Computed values

A neutral Ti vacancy (site 3 of 4) in ZrTi4VN6 (space group P1) (36-atom cell, from the pure elements) was studied in PBEsol, where its formation energy E$_{f}$ equals 3.4 eV.
A neutral aluminum-on-magnesium antisite (AlMg) in MgPtAl$_{5}$ (space group P4/mmm) (pure-element reservoirs, 28-atom supercell) was studied in OFR2 (remark: doubtful: it includes the strain energy of another functional's geometry), where its formation energy E$_{f}$ equals 0.4 eV.
A neutral gallium-site vacancy (VGa) in Fe$_{6}$Ga$_{2}$B (space group P31m) (pure-element reservoirs, 27-atom supercell) was studied in r²SCAN, where its formation energy E$_{f}$ equals 1.9 eV.
A neutral hydrogen-site vacancy (VH) (site 3 of 4) in H$_{8}$CdCuO$_{4}$Cl$_{4}$ (space group P$\bar{1}$) (pure-element reservoirs, 36-atom supercell) was studied in HSE06 (remark: doubtful: it includes the strain energy of another functional's geometry), where its formation energy E$_{f}$ equals 3.2 eV.
Within PBEsol, a neutral sodium-site vacancy (VNa) in sodium hydrogen selenide (space group Ama2) (pure-element reservoirs, 24-atom supercell) is found to have a formation energy E$_{f}$ of 3.3 eV.
Within r2SCAN+D4, a neutral silver-site vacancy (VAg) in CaAg$_{2}$ (space group Imma) (24-atom supercell, Ag-rich conditions) is found to have a formation energy E$_{f}$ of 0.7 eV.
Within PBEsol, a neutral selenium-on-zirconium antisite (SeZr) in Zr$_{3}$TiIn$_{3}$Se$_{8}$ (space group R$\bar{3}$m) (pure-element reservoirs, 30-atom supercell) is found to have a formation energy E$_{f}$ of 3.2 eV.
Within LDA, a neutral lead-site vacancy (VPb) (site 1 of 2) in Mg$_{2}$Pb$_{2}$SnS$_{5}$ (space group R3m) (pure-element reservoirs, 30-atom supercell) (remark: doubtful: it includes the strain energy of another functional's geometry) is found to have a formation energy E$_{f}$ of 1.5 eV.
A neutral tellurium-site vacancy (VTe) (site 2 of 2) in Cd$_{3}$Zn$_{3}$S$_{4}$Te$_{2}$ (space group P3m1) (pure-element reservoirs, 36-atom supercell) was studied in PET-OMAD-S (machine-learned potential), where its formation energy E$_{f}$ equals 2.9 eV.
Within PET-OMAD-S (machine-learned potential), a neutral yttrium-site vacancy (VY) in YNi$_{4}$Al (space group Cmmm) (pure-element reservoirs, 36-atom supercell) is found to have a formation energy E$_{f}$ of 4.4 eV.
A neutral silver-site vacancy (VAg) in TiMo$_{5}$IrAg (space group Pmm2) (pure-element reservoirs, 32-atom supercell) was studied in OFR2 (remark: doubtful: it includes the strain energy of another functional's geometry), where its formation energy E$_{f}$ equals 1.6 eV.
A neutral In vacancy in In2GaAlN4 (space group Amm2) (32-atom cell, from the pure elements) was studied in LDA (remark: doubtful: it includes the strain energy of another functional's geometry), where its formation energy E$_{f}$ equals 6.3 eV.
A neutral silver-on-aluminum antisite (AgAl) (site 1 of 3) in YAg$_{7}$Al$_{5}$ (space group C2) (pure-element reservoirs, 26-atom supercell) was studied in PBEsol, where its formation energy E$_{f}$ equals -0.1 eV.
Within r²SCAN, a neutral palladium-on-selenium antisite (PdSe) (next to 4 Ni) in PdNi$_{5}$Se$_{8}$ (space group I$\bar{4}$m2) (pure-element reservoirs, 28-atom supercell) is found to have a formation energy E$_{f}$ of 1.6 eV.
Within PBEsol, a neutral Sn vacancy in Y5Rh2Sn (space group Fmmm) (32-atom cell, from the pure elements) is found to have a formation energy E$_{f}$ of 2.6 eV.
Within r2SCAN+SOC, a neutral selenium-site vacancy (VSe) (site 1 of 5) in NbW$_{3}$Se$_{5}$Te$_{3}$ (space group Cm) (pure-element reservoirs, 24-atom supercell) (remark: doubtful: it includes the strain energy of another functional's geometry) is found to have a formation energy E$_{f}$ of 3.3 eV.
Within MS-B86bl, a neutral silver-on-copper antisite (AgCu) in Pd$_{3}$AgCu$_{2}$ (space group P4/mmm) (pure-element reservoirs, 24-atom supercell) (remark: doubtful: it includes the strain energy of another functional's geometry) is found to have a formation energy E$_{f}$ of 0.6 eV.
Within MACE-MPA-0 (machine-learned potential), neutral interstitial hydrogen (H$_\text{i}$) in Ba$_{6}$RhSb$_{2}$ (space group P31m) (pure-element reservoirs, 27-atom supercell) is found to have a formation energy E$_{f}$ of -0.8 eV.
Within rSCAN, a neutral tin-site vacancy (VSn) (next to 4 Ge) in Sn$_{4}$Ge$_{3}$Si$_{3}$ (space group Cm) (pure-element reservoirs, 30-atom supercell) (remark: doubtful: it includes the strain energy of another functional's geometry) is found to have a formation energy E$_{f}$ of 0.3 eV.
A neutral aluminum-site vacancy (VAl) (site 4 of 4) in In$_{2}$Al$_{4}$AsSb$_{5}$ (space group P1) (pure-element reservoirs, 24-atom supercell) was studied in PBEsol (remark: doubtful), where its formation energy E$_{f}$ equals 2.0 eV.
Within PBEsol, a neutral magnesium-site vacancy (VMg) (site 1 of 5) in Mg$_{12}$In$_{3}$Bi (space group P4/mmm) (pure-element reservoirs, 32-atom supercell) is found to have a formation energy E$_{f}$ of 0.9 eV.
Within PET-MAD-S 1.6 (machine-learned potential), a neutral Ga interstitial in Ca2ZnGa6 (space group C2/m) (36-atom cell, from the pure elements) is found to have a formation energy E$_{f}$ of 0.7 eV.
Within r2SCAN+rVV10, a neutral tin-site vacancy (VSn) in Pd$_{5}$SnSi (space group P4/mmm) (pure-element reservoirs, 28-atom supercell) is found to have a formation energy E$_{f}$ of 3.5 eV.
A neutral Si vacancy (next to 4 Si) in Si3C (space group P-3m1) (32-atom cell, Si-rich) was studied in PBEsol (remark: doubtful), where its formation energy E$_{f}$ equals 0.0 eV.